Calculated properties

Formula  Symmetry  System  Method  Remark  Result
LiCuIn4  I4/mcm  (110) surface  DFT-r2SCAN  on the second side of (110), next to Cu  H₂ dissociation barrier starting from the gas-phase molecule at the r2SCAN level 0.66 eV; activation barrier Ea for H₂(ads) dissociation calculated with the r2SCAN functional 0.73 eV; ETS for H₂ dissociation in r2SCAN 0.66 eV
BaPt2Al  Pmmn  (001) surface  RPBE  -  H adsorption energy (RPBE) -0.11 eV; CO adsorption energy using the revised PBE functional of Hammer, Hansen and Nørskov -0.94 eV; ΔE_H* − ΔE_CO* from RPBE 0.83 eV
Nb6FeRh  Pm-3  (201) surface  r2SCAN+rVV10  -  surface energy σ 2.86 J/m^2
NdVO3  Pnma  -  r2SCAN+U+rVV10  -  bulk modulus B0 193 GPa